| Crystal | Case | Functional | Remark | Result |
|---|---|---|---|---|
| hafnon (HfSiO4) | Ti–F complex (Ti_Hf–F_O), charge state -1, S = 1, approximately Cs symmetry | r2SCAN on HSE06 geometries | - | total net spin on fluorine atoms 0.04 electrons; total net spin on hafnium atoms 0.06 electrons; total net spin on oxygen atoms 0.20 electrons; total net spin on silicon atoms 0.02 electrons; total net spin on titanium atoms 1.69 electrons |
| monoclinic ZrO2 | F–Ga complex (F_i–Ga_Zr), -1 charge state, S = 1/2, symmetry close to C1 | PBEsol on HSE06 geometries | this charge is never the stable one | total net spin on fluorine atoms 0.00 electrons; total net spin on gallium atoms 0.00 electrons; total net spin on oxygen atoms 1.02 electrons; total net spin on zirconium atoms -0.02 electrons |